Calculated properties

AlPdRhZn in P4mm, +1.5% strain applied along the [110] axis | rVV10 | density of states within about 0.2 eV of the Fermi level 0.322 states/eV per atom | mean Fermi velocity 5.762 10⁵ m/s | energy relative to the unstrained cell 1.758 meV/atom | uniaxial stress, positive in tension 2.763 GPa
AlMnOs in P4/nmm, +1% strain applied along the [100] axis | LDA (VWN) | density of states within about 0.2 eV of the Fermi level 0.920 states/eV per atom
Sc2IrNi3 in R-3m | PBEsol | density of states within about 0.2 eV of the Fermi level 0.949 states/eV per atom | shear modulus (Hill average) 73.54 GPa | Young's modulus (Hill average) 194.2 GPa | elastic constant C11 279.7 GPa | elastic constant C12 133.4 GPa | elastic constant C13 121.9 GPa
AsBi3Ga2In2 in Pmm2, in the unit cell of In2Ga2AsSb3 | r2SCAN | density of states within about 0.2 eV of the Fermi level 0.046 states/eV per atom
Co2SbSiY in I4mm | PBEsol | density of states within about 0.2 eV of the Fermi level 0.713 states/eV per atom | spin polarisation near the Fermi level 34.40 % | largest spin moment on one atom 0.437 μB
N5Nb4 in I4/m | PBEsol | density of states within about 0.2 eV of the Fermi level 0.209 states/eV per atom
BaPdAgCd in R3m | HISS+SOC | density of states within about 0.2 eV of the Fermi level 0.413 states/eV per atom | mean Fermi velocity 6.655 10⁵ m/s
Al2WZn in I-4m2, +1% (001) biaxial strain | r2SCAN | density of states within about 0.2 eV of the Fermi level 0.125 states/eV per atom | energy relative to the unstrained cell 3.331 meV/atom | mean in-plane stress, positive in tension 3.595 GPa
GeSc2Te in P63/mmc | r2SCAN | density of states within about 0.2 eV of the Fermi level 0.159 states/eV per atom
fluorite-type platinum dialuminide in Fm-3m, -3.6% strain applied along the [001] axis | r2SCAN | density of states within about 0.2 eV of the Fermi level 0.375 states/eV per atom | mean Fermi velocity 10.26 10⁵ m/s | energy relative to the unstrained cell 7.422 meV/atom | uniaxial stress, positive in tension -4.012 GPa
RuB2 in Pmmn, +1% biaxial strain in the (100) plane, other dimensions held | r2SCAN+SOC | density of states within about 0.2 eV of the Fermi level 0.188 states/eV per atom | energy relative to the unstrained cell 4.237 meV/atom | mean in-plane stress, positive in tension 7.494 GPa
B2 RuTi | PBEsol | density of states within about 0.2 eV of the Fermi level 0.252 states/eV per atom | mean Fermi velocity 7.358 10⁵ m/s
TiRh5 in Cmmm, +2% uniaxial strain along [001], other dimensions held | WC | density of states within about 0.2 eV of the Fermi level 1.129 states/eV per atom
AgCu2GaS4 in I-42m | PBEsol | density of states within about 0.2 eV of the Fermi level 0.660 states/eV per atom | shear modulus (Hill average) 17.75 GPa | Young's modulus (Hill average) 49.79 GPa | elastic constant C11 97.33 GPa | elastic constant C12 84.45 GPa | elastic constant C13 76.24 GPa
AuBaGe3 in I4mm | vdW-DF-C09 | density of states within about 0.2 eV of the Fermi level 0.252 states/eV per atom
Ti4Ga3 in P6/mmm | LDA | density of states within about 0.2 eV of the Fermi level 0.430 states/eV per atom
AlAs4B3 in R3m, in the unit cell of AlB3P4 | r2SCAN | density of states within about 0.2 eV of the Fermi level 0.091 states/eV per atom
Ru2SiTa in P4/mmm | HSE06 | density of states within about 0.2 eV of the Fermi level 0.532 states/eV per atom | mean Fermi velocity 5.161 10⁵ m/s
GeLiRh2 in Fm-3m, in the unit cell of LiCu2Ge | r2SCAN+rVV10 | density of states within about 0.2 eV of the Fermi level 0.238 states/eV per atom | mean Fermi velocity 9.016 10⁵ m/s | Drude plasma energy (mean over directions) 6.438 eV | resistivity times mean free path, ρλ (mean over directions) 10.88 10⁻¹⁶ Ω m²
Al4As2NP in P-42m, -1% (001) biaxial strain | TM | density of states within about 0.2 eV of the Fermi level 0.033 states/eV per atom | energy relative to the unstrained cell 1.697 meV/atom | mean in-plane stress, positive in tension -1.459 GPa
Hg2STe in R3m | r2SCAN | density of states within about 0.2 eV of the Fermi level 0.063 states/eV per atom
C2HfZr2 in R-3m, in the unit cell of HfTi2C2 | PBEsol | density of states within about 0.2 eV of the Fermi level 0.384 states/eV per atom | Drude plasma energy (mean over directions) 3.396 eV | Drude plasma energy (in the basal plane) 3.543 eV | Drude plasma energy (along c) 3.081 eV | resistivity times mean free path, ρλ (mean over directions) 18.52 10⁻¹⁶ Ω m² | resistivity times mean free path, ρλ (in the basal plane) 16.99 10⁻¹⁶ Ω m²
BaCu2Mg in R-3m | HSE06 | density of states within about 0.2 eV of the Fermi level 0.474 states/eV per atom | mean Fermi velocity 6.551 10⁵ m/s | shear modulus (Hill average) 14.40 GPa | Young's modulus (Hill average) 37.88 GPa | elastic constant C11 65.54 GPa | elastic constant C12 34.83 GPa
CdSnTe2 in R-3m, in the unit cell of MgSnTe2 | HSE06 | density of states within about 0.2 eV of the Fermi level 0.122 states/eV per atom